According to rVV10, a neutral Hf vacancy (next to 6 Se) in Hf3Ti2S2Se8 in C2/m (45-atom cell) (remark: doubtful: the cell, or its vacuum, may be too small for this result) has a DOS within ~0.4 eV of E_F of 0.212 states/eV per atom. At the r2SCAN+rVV10 level, AlMnSc in Imma shows a DOS within ~0.4 eV of E_F of 0.975 states/eV per atom. At the MS-PBEl level, a substitutional scandium impurity at the titanium site in Fe4MnTi in F-43m (substituted fraction x = 1/4) (remark: doubtful) shows a DOS within ~0.4 eV of E_F of 0.734 states/eV per atom, an electron spin polarization in an energy window around E_F of 0.46 %, a total magnetization of the cell of 43.13 μB and a maximum spin magnetic moment on a single atom of 3.679 μB. At the HSE06 level, N substituting for C (site 4 of 8) in Hf5Ti3C8 in Cm (1 in 24) shows a DOS within ~0.4 eV of E_F of 0.099 states/eV per atom. At the r2SCAN+rVV10 level, a neutral interstitial copper atom in PbPtAsO6 in P312 (periodic cell with 27 atoms) shows a DOS within ~0.4 eV of E_F of 0.257 states/eV per atom, an electron spin polarization in an energy window around E_F of -26.44 %, a total magnetization of the cell of 0.897 μB and a maximum spin magnetic moment on a single atom of 0.431 μB. According to N12, a neutral bismuth vacancy defect in Bi4Sc5Te in I4/m (periodic cell with 30 atoms) has a DOS within ~0.4 eV of E_F of 0.497 states/eV per atom. According to HSE03, PtIr3Mo2W2 in Pmm2 has a DOS within ~0.4 eV of E_F of 0.480 states/eV per atom. At the LDA level, Au substituting for Cu (4-fold site) in Ba2MgCu3Sb4 in C222 (1 in 9) shows a DOS within ~0.4 eV of E_F of 0.184 states/eV per atom. At the MS-B86bl level, a neutral Ag vacancy (site 1 of 3) in Mg3AuAg2 in P-3m1 (36-atom cell) (remark: doubtful) shows a DOS within ~0.4 eV of E_F of 0.272 states/eV per atom. According to r2SCAN, Bi substituting for Sn in Sr2Rh3Sn in R-3m (1 in 4) has a DOS within ~0.4 eV of E_F of 0.581 states/eV per atom. According to r2SCAN, a substitutional strontium impurity at the calcium site in IrCaB in C2/m (substituted fraction x = 1/12) has a DOS within ~0.4 eV of E_F of 0.278 states/eV per atom. At the WC level, Ru6Ge2Si in P-62m shows a DOS within ~0.4 eV of E_F of 1.200 states/eV per atom.